When FeLaBaAsO6 in Cm, no. 8 is calculated with DFT (r2SCAN), the density is 6.787 g/cm^3, the nearest-neighbor distance averaged over all atoms is 2.017 angstrom, the cell length a is 9.662 angstrom, the length of lattice vector b is 5.595 angstrom, the lattice parameter c is 5.541 angstrom and the conventional unit-cell parameter β is 124.7 degrees.
When Ga5N3PAs in R3m, no. 160 is calculated with LAK (remark: doubtful: it includes the strain energy of another functional's geometry), the ΔE_f is -0.3 eV per atom.
When InAlBSb3 in Cm (Cm order with 57% unlike pairs) is calculated with DFT (LDA), the volume per atom is 26 Å³/atom.
We ran rev-vdW-DF2 on In5SbSe9 in P31m, no. 157 and found that its ΔE_f is -0.5 eV per atom.
We ran DFT (PBEsol) on Hf2SrBaO6 in R3m, no. 160 (remark: doubtful) and found that its ΔE_f is -3.4 eV per atom.
When Ga2CdAu2La in P-3m1, no. 164 (-1.5% uniaxial strain along [0001]) is calculated with DFT (PBEsol) (remark: doubtful), the strain-induced change in total energy is 0.966 meV per atom.
We ran G0W0+BSE on Ge3Si3N8 in R3 (-3% uniaxial strain along [0001]) and found that its n(589 nm) with excitonic effects is 2.166.
We ran DFT (r2SCAN) on Ga2SeTe2 in Imm2, no. 44 (+1.5% uniaxial strain along [100]) and found that its volume per atom is 30 Å³/atom.
When C10H24Cu2N4O8 in P-1, no. 2 (at 0.5 GPa) is calculated with SCAN+rVV10 (remark: not the ground state), the calculated electronic band gap is 1.4 eV.
When Fe4Sb4Se3S in P1 (at 5 GPa) is calculated with MS2, the calculated E_g (direct) is 0.976 eV.
When MoNbSi2C4 in P3m1, no. 156 (P3m1 order with 30% unlike pairs) is calculated with DFT (PBEsol), the volume per atom is 12 Å³/atom.
We ran DFT (r2SCAN) on Ge2SnS3 in Pmmn and found that its volume per atom is 24 Å³/atom.
When Ba3CoV2O9 in P-3m1 is calculated with hybrid DFT (HSE06), the net magnetization is 0.2 μB per atom.
We ran vdW-DF-cx on Pt2Se3 in R-3m, no. 166 and found that its density of electronic states g(E) within roughly 0.2 eV on either side of the Fermi level is 0.534 states/eV per atom.
We ran DFT (r2SCAN) on NbV2O6 in P42/mnm and found that its net magnetization is 0.3 μB per atom.
When TiLi2Ag2S4 in I-42m, no. 121 (-1% uniaxial strain along [001]) is calculated with PBE0, the optical absorption threshold at 10 per micron is 4.033 eV, the optical reflectivity at a wavelength of 589 nm is 16.19 %, the index of refraction at 589 nm is 2.347, the imaginary part of the refractive index at 589 nm is 0.000, the index of refraction at 193 nm is 1.496 and the imaginary part of the refractive index at 193 nm is 1.364.
When CaLaFe4Ge4 in P4/mmm is calculated with DFT (r2SCAN), the bulk modulus B is 92 GPa.
When InPt6Ni in P4/mmm, no. 123 (+2% biaxial strain in the (100) plane, other dimensions held) is calculated with MACE-MPA-0 (machine-learned potential), the strain-induced change in total energy is 15.77 meV per atom and the average in-plane normal stress (+ tensile, − compressive) is 7.658 GPa.
When AlKSe2 in I4/mcm, no. 140 (-1.2% biaxial strain in the (001) plane) is calculated with HLE17, the optical absorption threshold at 10 per micron is 4.428 eV, the optical reflectivity at a wavelength of 589 nm is 13.68 %, the index of refraction at 589 nm is 2.174, the imaginary part of the refractive index at 589 nm is 0.000, the index of refraction at 193 nm is 2.636 and the imaginary part of the refractive index at 193 nm is 1.650.
We ran MS1 on Au3Nb5 in P4/mmm, no. 123 and found that its calculated electronic band gap is 0.0 eV.
When Si4C3Ge in Pm (+2.4% shear strain between [100] and [010]) is calculated with DFT (PBEsol), the calculated electronic band gap is 0.0 eV.
When SnIn2NiO6 in R3, no. 146 is calculated with DFT (PBEsol) (remark: doubtful: the gap is so narrow that the bands may be crossed or inverted), the calculated electronic band gap is 0.1 eV.
We ran hybrid DFT (HSE06) on Cd2SrF6 in C2/m, no. 12 and found that its calculated electronic band gap is 5.8 eV.
When Ba3In2O6 in I4/mmm (-2.4% biaxial strain in the (001) plane) is calculated with DFT (r2SCAN), the median optical transition energy E_med is 8.477 eV, the strain-induced change in total energy is 14.77 meV per atom and the average in-plane normal stress (+ tensile, − compressive) is -5.631 GPa.